Simulation summary

We ran MEAM (force field) on Co3Mn3Ni4 (space group No. 99) and found that its volume is 11.4 Å3/atom. We ran GFN1-xTB (tight binding) on Bi2SeTe (space group No. 156) ([11-20] axis strained uniaxially by +1%) and found that its volume is 28.8 Å3/atom. We ran DFT-PBEsol on CrHfN3Nb (space group No. 156) ([0001] axis strained uniaxially by +1%) and found that its volume is 10.1 Å3/atom. We ran DFT-PBEsol on K2TaNbO6 (space group Pm) and found that its volume is 12.7 Å3/atom. When MgCdGa4O8 (space group F-43m) (+2% biaxial strain in the (001) plane) is calculated with DFT (LDA), the volume is 11.0 Å3/atom. When CoPd (space group No. 6) is calculated with DFT-PBEsol, the volume is 12.7 Å3/atom. We ran SevenNet-l3i5 (machine-learned potential) on Pb3SSnTe3 (space group No. 123) and found that its volume is 32.8 Å3/atom. We ran GFN1-xTB (tight binding) on AlGaP2 (space group No. 156) and found that its volume is 21.9 Å3/atom.